First-principles data

Within r2SCAN+rVV10, the (0001) face of Sr₅As₃H in P6₃/mcm, no. 193 (half a layer of Sr₂H termination above Sr₃As₃, from the bulk band edges) is found to have an electron affinity of 1.29 eV. The (110) face of Te₂SO₇ in Pmn2₁, no. 31 (O termination above 2 O, from the bulk band edges) was studied in r2SCAN+rVV10, where its electron affinity equals 4.37 eV. The (110) face of melilite-type Ca₂ZnGe₂O₇ (Ca termination above 2 O, from the bulk band edges) was studied in r2SCAN meta-GGA, where its electron affinity equals 3.00 eV. Within HSE06 hybrid DFT, the (10-14) surface of rhombohedral NaAsF6 in R-3 (ending in F over F, from the bulk band edges) is found to have an electron affinity of 3.42 eV. Within HSE06 hybrid DFT, the (110) face of KReO₄ in I4₁/a, no. 88 (O termination above O, from the bulk band edges) is found to have an electron affinity of 3.17 eV. Within HSE06 hybrid DFT, the (110) face of chalcopyrite Ga₂AsP in I-42d, no. 122 (Ga₂AsP termination above Ga₂AsP, from the bulk band edges) is found to have an electron affinity of 3.44 eV. The (100) surface of Ba3Ti2O7 in I4/mmm (ending in Ba3Ti2O7 over Ba3Ti2O7, from the bulk band edges) was studied in HSE06 hybrid DFT, where its electron affinity equals 1.89 eV. Within r2SCAN+rVV10, the (001) face of Cu₂CdGeTe₂Se₂ in C2, no. 5 (half a layer of Cd termination above Te, from the bulk band edges) is found to have an electron affinity of 4.61 eV. Within r2SCAN meta-GGA, the (001) surface of LiCaSb in Pnma (ending in Ca over Sb, from the bulk band edges) is found to have an electron affinity of 1.56 eV. Within r2SCAN meta-GGA, the (130) face of BaZrSiO₅ in C2/c, no. 15 (2 O termination above O, from the bulk band edges) is found to have an electron affinity of 1.89 eV. Within r2SCAN meta-GGA, the (201) face of CuMgO₂ in Cmme, no. 67 (O termination above Cu₂Mg₂O₂, from the bulk band edges) is found to have an electron affinity of 3.70 eV. Within HSE06 hybrid DFT, the (100) face of SrMn₂(PO₄)₂ in P-1, no. 2 (SrMn termination above O, O, O, O and MnPO₃, from the bulk band edges) is found to have an electron affinity of 1.71 eV. The (010) surface of Y2Se2S in Immm (ending in Y2Se2S over Y2Se2S, from the bulk band edges) was studied in HSE06 hybrid DFT, where its electron affinity equals 3.94 eV. The (100) face of Cs₃MgH₅ in I4/mcm, no. 140 (Cs termination above 2 H, from the bulk band edges) was studied in r2SCAN meta-GGA, where its electron affinity equals 0.18 eV. The (331) face of Cs₂TaCl₆ in Fm-3m, no. 225 (2 Cl termination above CsCl, from the bulk band edges) was studied in r2SCAN+rVV10, where its electron affinity equals 3.89 eV. The (132) face of Cd₄BeS₅ in I-4, no. 82 (S termination above Cd₄BeS₃, from the bulk band edges) was studied in HSE06 hybrid DFT, where its electron affinity equals 4.13 eV.